First-principles data

At the HSE06 + spin-orbit coupling level, the interface of CdSe with ZnxMg1−xTe (x = 0.75) grown on ZnTe(001) shows a conduction-band offset (Zn0.75Mg0.25Te minus CdSe) of 1.409 eV, a valence-band offset (CdSe minus Zn0.75Mg0.25Te) of -0.645 eV, a calculated bandgap of CdSe of 1.381 eV and a calculated bandgap of Zn0.75Mg0.25Te of 2.145 eV.

According to HSE06 + spin-orbit coupling, In0.375Al0.625P/In0.5Ga0.5As0.875P0.125 on GaAs(110) has a conduction-band offset (In0.5Ga0.5As0.875P0.125 minus In0.375Al0.625P) of -0.342 eV, a valence-band offset (In0.375Al0.625P minus In0.5Ga0.5As0.875P0.125) of -0.933 eV, a calculated bandgap of In0.375Al0.625P of 2.192 eV and a calculated bandgap of In0.5Ga0.5As0.875P0.125 of 0.917 eV.

At the HSE06 + spin-orbit coupling level, the interface of MgxZn1−xO (x = 0.125) with CdxZn1−xO (x = 0.0625) grown on GaN(10−10) shows a conduction-band offset (Cd0.0625Zn0.9375O minus Mg0.125Zn0.875O) of -0.301 eV, a calculated bandgap of Mg0.125Zn0.875O of 2.742 eV and a calculated bandgap of Cd0.0625Zn0.9375O of 2.294 eV.

At the a dielectric-dependent hybrid + spin-orbit coupling level, the interface of BaTiO3 with KTaO3 grown on SrTiO3(001) (remark: this method failed a lab check: barrier for electrons) shows a conduction-band offset (KTaO3 minus BaTiO3) of 0.109 eV.

According to HSE06 + spin-orbit coupling, the interface of Ge with Al0.5Ga0.5As0.9375P0.0625 grown on GaAs(110) (remark: this method failed a lab check: barrier for electrons) has a conduction-band offset (Al0.5Ga0.5As0.9375P0.0625 minus Ge) of 0.288 eV.

According to a dielectric-dependent hybrid + spin-orbit coupling, β-Al0.5In0.25Ga1.25O3/β-Al0.5Ga1.5O3 on β-Al1.5In0.5O3(010) has a conduction-band offset (β-Al0.5Ga1.5O3 minus β-Al0.5In0.25Ga1.25O3) of 0.245 eV, a calculated bandgap of β-Al0.5In0.25Ga1.25O3 of 5.165 eV and a calculated bandgap of β-Al0.5Ga1.5O3 of 5.468 eV.

At the HSE06 + spin-orbit coupling level, Al0.1875Ga0.8125N/In0.125Al0.875N on AlN(0001) shows a conduction-band offset (In0.125Al0.875N minus Al0.1875Ga0.8125N) of 0.365 eV, a calculated bandgap of Al0.1875Ga0.8125N of 3.693 eV and a calculated bandgap of In0.125Al0.875N of 4.462 eV.

At the a dielectric-dependent hybrid + spin-orbit coupling level, the interface of SrxPb1−xTiO3 (x = 0.5) with KNbO3 grown on PrScO3(001) (remark: this method failed a lab check: barrier for electrons) shows a conduction-band offset (KNbO3 minus Sr0.5Pb0.5TiO3) of -0.550 eV.

According to HSE06 + spin-orbit coupling, the interface of Ge with In0.3125Ga0.6875As0.3125P0.6875 grown on AlAs0.9375P0.0625(110) (remark: this method failed a lab check: barrier for electrons) has a conduction-band offset (In0.3125Ga0.6875As0.3125P0.6875 minus Ge) of 0.128 eV.

According to HSE06 + spin-orbit coupling, the interface of Ge with ZnS1−xTex (x = 0.5) grown on Ge(110) (remark: this method failed a lab check: barrier for electrons) has a conduction-band offset (ZnS0.5Te0.5 minus Ge) of 0.433 eV.

At the HSE06 + spin-orbit coupling level, the interface of AlxGa1−xN (x = 0.3125) with In0.125Al0.625Ga0.25N grown on GaN(0001) shows a conduction-band offset (In0.125Al0.625Ga0.25N minus Al0.3125Ga0.6875N) of -0.016 eV, a calculated bandgap of Al0.3125Ga0.6875N of 3.795 eV and a calculated bandgap of In0.125Al0.625Ga0.25N of 3.817 eV.

According to HSE06 + spin-orbit coupling, In0.9375Al0.0625P/InAs0.3125P0.6875 on InP(001) has a conduction-band offset (InAs0.3125P0.6875 minus In0.9375Al0.0625P) of -0.232 eV, a valence-band offset (In0.9375Al0.0625P minus InAs0.3125P0.6875) of -0.232 eV, a calculated bandgap of In0.9375Al0.0625P of 1.483 eV and a calculated bandgap of InAs0.3125P0.6875 of 1.020 eV.

At the HSE06 + spin-orbit coupling level, GaAs0.3125Sb0.6875/In0.6875Al0.3125As0.875Sb0.125 on GaAs0.3125Sb0.6875(001) shows a conduction-band offset (In0.6875Al0.3125As0.875Sb0.125 minus GaAs0.3125Sb0.6875) of -0.290 eV, a valence-band offset (GaAs0.3125Sb0.6875 minus In0.6875Al0.3125As0.875Sb0.125) of 0.443 eV, a calculated bandgap of GaAs0.3125Sb0.6875 of 0.605 eV and a calculated bandgap of In0.6875Al0.3125As0.875Sb0.125 of 0.758 eV.

According to a dielectric-dependent hybrid + spin-orbit coupling, β-AlGaO3/β-Ga2O3 on β-Al1.5In0.25Ga0.25O3(010) has a conduction-band offset (β-Ga2O3 minus β-AlGaO3) of -1.132 eV, a calculated bandgap of β-AlGaO3 of 6.339 eV and a calculated bandgap of β-Ga2O3 of 5.195 eV.

According to HSE06 + spin-orbit coupling, the interface of AlxGa1−xAs (x = 0.4375) with InxAl1−xP (x = 0.75) grown on GaAs(001) has a conduction-band offset (In0.75Al0.25P minus Al0.4375Ga0.5625As) of -0.187 eV, a valence-band offset (Al0.4375Ga0.5625As minus In0.75Al0.25P) of 0.274 eV, a calculated bandgap of Al0.4375Ga0.5625As of 1.916 eV and a calculated bandgap of In0.75Al0.25P of 2.002 eV.

At the HSE06 + spin-orbit coupling level, Zn0.6875Cd0.3125S/GaAs0.9375P0.0625 on MgS(110) (remark: this method failed a lab check: barrier for electrons) shows a conduction-band offset (GaAs0.9375P0.0625 minus Zn0.6875Cd0.3125S) of 0.228 eV.

At the HSE06 + spin-orbit coupling level, the interface of Hg0.25Zn0.75S0.8125Te0.1875 with Zn0.625Mg0.375S0.4375Se0.5625 grown on GaAs(001) shows a conduction-band offset (Zn0.625Mg0.375S0.4375Se0.5625 minus Hg0.25Zn0.75S0.8125Te0.1875) of 0.640 eV, a valence-band offset (Hg0.25Zn0.75S0.8125Te0.1875 minus Zn0.625Mg0.375S0.4375Se0.5625) of 0.595 eV, a calculated bandgap of Hg0.25Zn0.75S0.8125Te0.1875 of 1.754 eV and a calculated bandgap of Zn0.625Mg0.375S0.4375Se0.5625 of 2.989 eV.

According to a dielectric-dependent hybrid + spin-orbit coupling, the interface of KTaxNb1−xO3 (x = 0.75) with LaxBi1−xScO3 (x = 0.5) grown on La0.5Bi0.5ScO3(001) (remark: this method failed a lab check: barrier for electrons) has a conduction-band offset (La0.5Bi0.5ScO3 minus KTa0.75Nb0.25O3) of 1.190 eV.

At the HSE06 + spin-orbit coupling level, AlAs0.8125Sb0.1875/In0.5Al0.5P on GaAs(001) shows a conduction-band offset (In0.5Al0.5P minus AlAs0.8125Sb0.1875) of 0.033 eV, a valence-band offset (AlAs0.8125Sb0.1875 minus In0.5Al0.5P) of 0.631 eV, a calculated bandgap of AlAs0.8125Sb0.1875 of 1.535 eV and a calculated bandgap of In0.5Al0.5P of 2.199 eV.

At the HSE06 + spin-orbit coupling level, In0.6875Ga0.3125As0.5625P0.4375/InP on InP(001) shows a conduction-band offset (InP minus In0.6875Ga0.3125As0.5625P0.4375) of 0.201 eV, a valence-band offset (In0.6875Ga0.3125As0.5625P0.4375 minus InP) of 0.298 eV, a calculated bandgap of In0.6875Ga0.3125As0.5625P0.4375 of 0.884 eV and a calculated bandgap of InP of 1.384 eV.

According to HSE06 + spin-orbit coupling, Si0.0625Ge0.9375/Si0.46875Ge0.53125 on Si0.25Ge0.75(001) has a conduction-band offset (Si0.46875Ge0.53125 minus Si0.0625Ge0.9375) of -0.272 eV, a valence-band offset (Si0.0625Ge0.9375 minus Si0.46875Ge0.53125) of 0.330 eV, a calculated bandgap of Si0.0625Ge0.9375 of 0.778 eV and a calculated bandgap of Si0.46875Ge0.53125 of 0.836 eV.

At the HSE06 + spin-orbit coupling level, the interface of CdTe with Hg0.125Cd0.875Se0.0625Te0.9375 grown on CdTe(110) shows a conduction-band offset (Hg0.125Cd0.875Se0.0625Te0.9375 minus CdTe) of -0.271 eV, a valence-band offset (CdTe minus Hg0.125Cd0.875Se0.0625Te0.9375) of -0.053 eV, a calculated bandgap of CdTe of 1.266 eV and a calculated bandgap of Hg0.125Cd0.875Se0.0625Te0.9375 of 0.943 eV.

According to HSE06 + spin-orbit coupling, Si0.34375Ge0.65625/Si0.6875Ge0.1875Sn0.125 on Ge(110) has a conduction-band offset (Si0.6875Ge0.1875Sn0.125 minus Si0.34375Ge0.65625) of -0.192 eV, a valence-band offset (Si0.34375Ge0.65625 minus Si0.6875Ge0.1875Sn0.125) of 0.117 eV, a calculated bandgap of Si0.34375Ge0.65625 of 0.902 eV and a calculated bandgap of Si0.6875Ge0.1875Sn0.125 of 0.827 eV.

At the HSE06 + spin-orbit coupling level, the interface of AlAs1−xSbx (x = 0.875) with InxGa1−xSb (x = 0.125) grown on InAs(001) shows a conduction-band offset (In0.125Ga0.875Sb minus AlAs0.125Sb0.875) of -0.468 eV, a valence-band offset (AlAs0.125Sb0.875 minus In0.125Ga0.875Sb) of -0.561 eV, a calculated bandgap of AlAs0.125Sb0.875 of 1.497 eV and a calculated bandgap of In0.125Ga0.875Sb of 0.468 eV.